First-principles data

Calculations on bismuth diffusion along the coincidence-site-lattice interface between copper (111) and titanium-terminated TiN(111) (4:3 supercell match, relative rotation 30°, with the strain (-2.4% and -2.4%) applied to TiN) with RPBE (remark: the same calculation in r2SCAN missed its lab check; an idealized interface) yield a segregation energy from the energetically most favorable site in bulk copper (negative if exothermic) of -0.47 eV.

Calculations on In migration along the coincidence-lattice interface of Cu(111) with Si-terminated 3C-SiC(111) (13:9 supercell match, relative rotation 13.9°, with the strain (-1.4% and -1.4%) applied to SiC) with DFT-r2SCAN (remark: this method missed its lab check; an idealized interface) yield a segregation energy from the energetically most favorable site in bulk copper (negative if exothermic) of -0.06 eV.

Calculations on Zr diffusion along the coincidence interface of Cu(111) with Ti(0001) (matched at 4:3 surface cells, rotated by 30°, Ti strained by -0.6% and -0.6%) with DFT-r2SCAN (remark: this method missed its lab check; an idealized interface) yield a segregation energy from the energetically most favorable site in bulk copper (negative if exothermic) of -0.12 eV.

Calculations on Bi diffusion within the Σ5 symmetric tilt grain boundary with (210) boundary plane and [001] tilt axis in fcc Cu with DFT-PBEsol (remark: the same calculation in r2SCAN missed its lab check) yield a segregation energy from the energetically most favorable site in bulk copper (negative if exothermic) of -1.86 eV.

Calculations on Mg diffusion along the coincidence interface of Cu(111) with two sheets of graphene (matched at 12:13 surface cells, rotated by 16.1°, graphene strained by -1.5% and -1.5%) with r2SCAN+rVV10 (remark: the same calculation in r2SCAN missed its lab check; an idealized interface) yield a segregation energy from the energetically most favorable site in bulk copper (negative if exothermic) of -0.54 eV.